According to PBE, an atomically thin sheet of BiSb₃Se₂Te₂S₂ (remark: doubtful: it includes the strain energy of another functional's geometry) has a mixing energy relative to isostructural BiSb₃Se₂Te₄ and BiSb₃Se₂S₄ sheets of -2.856 meV per atom.
At the PET-OMAD-S (machine-learned potential) level, an atomically thin sheet of BiSb₃Se₂Te₃S shows a mixing energy relative to isostructural BiSb₃Se₂Te₄ and BiSb₃Se₂S₄ sheets of 7.957 meV per atom.